Simulation summary

When the reaction Rh(PF3)* → Rh* + PF3* on Rh(111) precovered with 3.0 PF3 per nm² (1.01 nm² cell) is calculated with optB88-vdW//rev-vdW-DF2 (remark: this method puts whole depositions too far uphill), the energy change of the surface reaction, each species adsorbed on its own is -0.09 eV. When bond scission in CH2C* to give CH2* and a carbon adatom on the Ru/Si-terminated (110) facet of RuSi in its CsCl-type phase is calculated with RPBE//rev-vdW-DF2 (remark: not checked against measurements), the energy change of the surface reaction, each species adsorbed on its own is 1.60 eV. When the Ta-terminated (111) interface of NaCl-structure TaN with (111)-oriented FCC Al (listed bottom to top, common cell with 13:16 surface unit cells, peak strain 0.4%, successive crystals' close-packed directions rotated 14°) is calculated with DFT (r2SCAN) (remark: this method missed its lab check; an idealized interface), the work of adhesion between TaN (bottom) and Al (top) is 3.58 J m-2. We ran optB88-vdW//rev-vdW-DF2 on C2H4 adsorbed on Ir(211) (remark: the same calculation in rev-vdW-DF2 missed its lab check on binding energies) and found that its ΔG_ads (harmonic approximation, 200 °C, 10 Pa) is -0.73 eV, its ΔG_ads (harmonic approximation, 300 °C, 10 Pa) is -0.49 eV and its ΔG_ads (harmonic approximation, 400 °C, 10 Pa) is -0.24 eV. We ran RPBE//rev-vdW-DF2 on NH2* → NH* + H* on Co(0001) and found that its forward activation barrier from the adsorbed reactant is 0.81 eV. We ran B2GP-PLYP-D3(BJ)//ωB97X-D3(BJ) on the gas-phase dissociative ionization e⁻ + SiMe3(NMe2) → SiMe2(NMe2) + CH3⁺ + 2 e⁻ (remark: not checked against measurements) and found that its 0 K thermochemical threshold energy is 13.54 eV. We ran transition-state theory on HSE06-D3(BJ)//r2SCAN+rVV10 on the ligand transfer F* + SiHCl(CH3)2 → H* + SiFCl(CH3)2, which hands H to a top Hf atom (originally bonded to 5 F and 1 O) on amorphous HfO2 with 6.7 F per nm² (1.19 nm² cell) (remark: r2SCAN+rVV10 missed its lab check on barriers; a higher saddle may lie on the way; one patch of a glass that a learned potential made; the barrier may be largely the molecule's release from another site; the products lie above the transition state; the surface is metastable, as it has a lower form) and found that its log10 of the rate of passing over the activation barrier in s⁻¹ per available site, gas reactant at 1 Torr, 250 °C is -4.6, its log10 of the rate of passing over the activation barrier in s⁻¹ per available site, gas reactant at 1 Torr, 350 °C is -3.9, its log10 of the first-order rate constant in s⁻¹ for reaction of the adsorbed reactant at 150 °C is -6.9, its log10 of the first-order rate constant in s⁻¹ for reaction of the adsorbed reactant at 250 °C is -3.4 and its log10 of the first-order rate constant in s⁻¹ for reaction of the adsorbed reactant at 350 °C is -1.0. We ran ωB97M-V//ωB97X-D3(BJ) on the gas-phase reaction Si(CH3)3(NHSi(CH3)3) + SiH(NH2)3 → SiH(CH3)3 + Si(CH3)3(NHSi(NH2)3) (second reactant: a molecular model of a hydride on nitride; surface modeled: silicon nitride) (remark: not checked against measurements) and found that its enthalpy barrier at 298 K with respect to the free reactants on the singlet potential energy surface is 128.0 kJ/mol.